Compound, Space group, Theory, Result
NaAgS2O3·H2O, No. 7, r2SCAN meta-GGA, effective electron mass at 15° to the a direction 0.36 m₀; electron effective mass at 15° from c* 0.47 m₀; electron mass parallel to the b-axis 0.71 m₀
europium perchlorate, No. 176, r2SCAN meta-GGA, c-axis electron effective mass 5.7 m₀
RbTi2Cl6, No. 12, r²SCAN+U+rVV10, electron mass parallel to the b-axis 3.4 m₀; effective mass of electrons along the crystallographic a axis 3.8 m₀
RbPb2UBr8, No. 10, r²SCAN+U, electron mass parallel to the b-axis 0.37 m₀; me* (11° from [001]) 1.4 m₀; effective mass of electrons at an angle of 11° to the normal of the (100) plane 3.3 m₀
AgPS3, No. 12, r2SCAN meta-GGA, effective electron mass at 18° to the a direction 1.1 m₀; electron mass parallel to the b-axis 1.2 m₀; electron effective mass at 18° from c* 2.9 m₀
Hf2Pt2AlBi, No. 122, r2SCAN meta-GGA, electron eff. mass (ab plane) 0.60 m₀; c-axis electron effective mass 0.98 m₀
PaO2Br, No. 63, r²SCAN+rVV10, c-axis electron effective mass 8.4 m₀; effective mass of electrons along the crystallographic a axis 15 m₀
calcium selenite, No. 14, r²SCAN+rVV10, electron effective mass me* at 22° to [101] 1.8 m₀; electron mass parallel to the b-axis 2.1 m₀; electron effective mass me* at 6° to [10−1] 3.7 m₀
Ba6Sb3As, No. 14, r²SCAN+rVV10, effective electron mass at 14° to the a direction 0.28 m₀; effective mass of electrons in the plane perpendicular to that direction 0.34 m₀
Y2In2SeS3, No. 156, r²SCAN+rVV10, electron eff. mass (ab plane) 0.45 m₀; c-axis electron effective mass 0.63 m₀
CaBi2F8, C2/m, r2SCAN meta-GGA, electron effective mass at 3° from c* 0.94 m₀; electron mass parallel to the b-axis 1.3 m₀; effective electron mass at 3° to the a direction 3.2 m₀
KLi2As, Pmmn, r2SCAN meta-GGA, electron mass parallel to the b-axis 0.23 m₀; c-axis electron effective mass 0.29 m₀; effective mass of electrons along the crystallographic a axis 0.38 m₀